{"compound": "Al2AuCuO4", "space_group": "P-6m2", "method": "SevenNet-l3i5 (machine-learned potential)", "remark": "without LO-TO splitting", "highest zone-center phonon frequency [cm⁻¹]": 706}
{"compound": "ordered Mg0.5Zn0.5O", "space_group": "P3m1", "system": "-2% (0001) biaxial strain", "method": "DFT (LDA)", "mean electron effective mass [electron masses]": 0.29}
{"compound": "K2Mn8O17", "space_group": "C2/m", "method": "PBE+U", "volume [Å³ per atom]": 12.8}
{"compound": "KInHf2Se6", "space_group": "Amm2", "system": "at 2 GPa", "method": "DFT-PBEsol", "remark": "doubtful: the cell's symmetry or starting geometry may have kept it from a lower structure", "density of states within about 0.2 eV of the Fermi level [states/eV per atom]": 0.235}
{"compound": "InAl2BN4", "space_group": "Cm", "method": "optB88-vdW", "mean electron effective mass [electron masses]": 0.33}
{"compound": "Al3As5Ga3P", "space_group": "P3m1", "method": "PET-OMat-S+D3(BJ) (machine-learned potential)", "formation energy [eV per atom]": -0.37}
{"compound": "Al2O3 (alumina)", "space_group": "R3m", "method": "DFT-PBEsol", "shear modulus (Hill average) [GPa]": 111.5, "Young's modulus (Hill average) [GPa]": 286.7, "energy relative to the C2/m structure [meV/atom]": 71.66, "Poisson's ratio (Hill average)": 0.286, "longitudinal speed of sound in a polycrystal [km/s]": 10.01, "experimental value": "Al2O3 (R-3c): Poisson's ratio 0.25 (engineering ceramic); Al2O3 (corundum, R-3c): longitudinal speed of sound 10.84 km/s (isotropic polycrystalline average); Al2O3 (phase not stated): shear modulus 165 GPa (ceramic), Young's modulus 380 GPa (whisker)"}
{"compound": "ordered Ge0.5Si1.5C3", "space_group": "Cm", "system": "(010) in-plane biaxial strain of +2.4%, no out-of-plane cell relaxation", "method": "optB88-vdW", "theoretical band gap [eV]": 0.00}